DFT results

HISS gives B on Si's site with added H near the interface of nitrided SiO2 on 4H-SiC(11-20) (1.9 Å on the 4H-SiC side of interface 1) (remark: one site in one model; not checked against measurements) a ΔE_r for passivation at E_F = (E_c + E_v)/2 of 4H-SiC (atoms exchanged with H2 molecules, negative = exothermic) of -1.08 eV.